r2SCAN+rVV10 predicts that Hf2TeO6 (space group P-1) has a volumetric mass density of 8.59 g/cm3, a formation energy with respect to competing phases of 24 meV atom⁻¹ and a cohesive energy of 6.60 eV per atom.